Calculated properties

CuFeBr2I2 [P1], -2% biaxial strain in the (010) plane | DFT-HSE06 | longest distance from Br to its first shell of neighbours: 2.492 Å | strain normal to the (010) plane: 1.283 %